| Crystal | Space group | Theory | Remark | Energy relative to the composition-weighted average of BiSbS3 and BiSbSe3 in their R3m forms [meV atom⁻¹] |
|---|---|---|---|---|
| BiSbSe2S | R3m | r2SCAN+D3(BJ) | doubtful: it includes the strain energy of another functional's geometry | 15.20 |